First-principles data

According to PBEsol, t-tellurium has a calculated direct band gap of 0.172 eV. Experimentally, it has a band gap of 0.33 eV (0 K, direct). According to PBEsol, 2H-CuAlO2 in P63/mmc (-1% biaxial strain in the (0001) plane) has a calculated direct band gap of 2.419 eV. According to PBE, In1 N2 Sc1 in #156 (ε_biax = +1.5% in the (0001) plane) has a calculated direct band gap of 1.372 eV. At the PBE0@PBE level, Ga4 N1 P3 in #115 (sheared by +6.75% between the [100] and [001] axes) shows a calculated direct band gap of 1.785 eV. At the WC level, Ge1 Si1 in #51 (ε_biax = +1.2% in the (100) plane) shows a calculated direct band gap of 0.567 eV. According to PBE, HfZrO4 (hafnium zirconate) in #59 (ε = +1.6% along [100], all other strain components zero) has a calculated direct band gap of 4.142 eV. According to HSE06@PBE, C2 O6 Sn1 in #21 (at a pressure of 2.5 GPa) has a calculated direct band gap of 3.740 eV. At the HSE06@PBE level, S3 Se1 Sn2 in #44 shows a calculated direct band gap of 1.348 eV. At the PBE0@PBE level, an isolated sheet of As4 S3 Se3 (uniaxially strained by +4% along a shortest lattice vector) shows a calculated direct band gap of 3.620 eV. At the HSE06 level, Ga1 N6 Sc5 in #187 shows a calculated direct band gap of 2.622 eV. According to HSE06@PBE, S in Pnnm has a calculated direct band gap of 3.304 eV. At the PW91 level, orthorhombic iron diselenide shows a calculated direct band gap of 0.823 eV.